First-principles data

Compound & Method & Remark & Closest N separation at the energetically most favourable adsorption site [Å] & Adatom z coordinate at its ground-state site, with the clean surface's topmost atom at z = 0 [Å] & net Bader charge at the lowest-energy adsorption site [e] & Size of the adatom's Hirshfeld spin moment at its lowest-energy binding site [μ_B] \\
\hline
Rh self-adatom on Rh(111) in the presence of 0.25 ML N & PBEsol & the added element's arrangement is assumed & 1.86 & 1.03 & 0.52 & 0.00 \\